DFT results

Formula	Symmetry	System	Theory	Remark	Result
Lu₂Ni₂In	-	film, in (100) orientation,, roughly 7 Å in thickness, outermost Lu sites occupied by Y	PBEsol+DMFT	-	computed energy band gap 0.00 eV
(100)-oriented Ti₂RuCoSi₂ surface	Pmn2₁	3.8 Å thick layer	r2SCAN+rVV10	-	surface energy per unit area 2.64 J/m²
ZrPtSSe₃	Cm	two-dimensional crystal, layer number N = 1	sX-LDA	doubtful	ionization energy 5.97 eV
(101̄0)-oriented Ti₇Ni₃ surface	P6₃mc	13.5 Å thick layer	HSE06	-	electron work function 3.26 eV
Mg3Se2Te	Cc	(010) surface, 13.0 Å film	HISS	-	electron affinity χ 3.16 eV
VCr₂AlB₄	Pmmm	substitutional zirconium on the vanadium site (Zr_V), 1 in every 4 substituted	TM	-	average DOS within approximately ±0.4 eV of the Fermi level 0.389 states/eV per atom
B5N2P2As	I-4m2	Zn substituting for B (next to 2 N), 1 in 25	r2SCAN+D3(BJ)	-	substitutional energy 0.40 eV
CrTi₂ZrN₄	I4/mmm	-	HSE06	-	maximum local spin moment 3.072 Bohr magnetons
(112̄0)-oriented Sc₃O surface	P6₃22	13.9 Å thick layer	LDA	-	electron work function 2.32 eV
w-boron nitride	P6₃mc	substitutional chlorine on the nitrogen site (ClN), 1 in every 36 substituted	r2SCAN+D4	-	total magnetization of the cell 1.917 Bohr magnetons; maximum local spin moment 0.162 Bohr magnetons
Ba3Fe2InO9	P-3m1	Al substituting for Fe, 1 in 4	r2SCAN	doubtful	spin polarisation in the vicinity of the Fermi level -21.19 %
Fe₂Co₃	-	film, in (0001) orientation,, t_film ≈ 10 Å, surface ∥ parent {111}_cubic	HISS	not the ground state	computed energy band gap 0.00 eV